amorphous InGaZnO4 of low density (5.24 g/cm³), In atom (bonded to 5 O at 2.05 to 2.22 Å), defect-free, quenched sample 1 | r2SCAN with semicore states (remark: such values missed their lab check, which had only other elements; a learned potential made the glass) | C_Q (e²qQ/h) of ¹¹⁵In: -189 MHz
amorphous In-Ga-Zn-O (In:Ga:Zn = 2:1:2), In atom (bonded to 6 O; 2.77 Å from the defect) at interstitial H (charge -1; as a hydroxyl; nearest metals In at 2.6 Å, Zn at 2.7 Å, In at 2.7 Å, In at 2.7 Å and In at 2.8 Å) | LAK on r2SCAN geometries (remark: such values missed their lab check, which had only other elements; a learned potential made the glass; it may ionize in a larger cell; metals trap two of the electrons, and in HSE06 such forms are almost never as stable as charge +1; includes a lasting rearrangement of the glass) | C_Q (e²qQ/h) of ¹¹⁵In: -202 MHz